According to r2SCAN+U, MgNi₄O₈ (R3̄m, no. 166) (remark: without scattering by spins) has a lattice thermal conductivity along a at 300 K by the Boltzmann equation in r2SCAN+U of 44.39 W/(m K), a lattice thermal conductivity along b at 300 K by the Boltzmann equation in r2SCAN+U of 44.39 W/(m K), a lattice thermal conductivity along c at 300 K by the Boltzmann equation in r2SCAN+U of 9.66 W/(m K), a lattice thermal conductivity in its best direction at 300 K by the Boltzmann equation in r2SCAN+U of 44.39 W/(m K) and a mean lattice thermal conductivity with one isotope of each element at 300 K by the Boltzmann equation in r2SCAN+U of 34.14 W/(m K).